With DFT (PBEsol), we obtain for Ca2AuGa [Fm-3m] a bulk resistivity at room temperature of 13.9 uOhm cm. With PET-MAD-S 1.6+D3(BJ) (machine-learned potential), we obtain for ZnAl2SnN4 [Pm] a lowest Γ-point phonon frequency excluding acoustic modes (imaginary reported as negative) of 119.6 1/cm. Calculations on SrCaPt3Zn [R3m] (+1.5% [1-100] uniaxial strain) with hybrid DFT (HSE06) yield a mean atomic volume of 19.4 Å^3/atom. Calculations on Ca3Sn2GeTe6 [P1] with DFT (PBEsol) yield a vt (polycrystal) of 1.980 km/s and a Debye temperature from elastic constants of 209.6 K.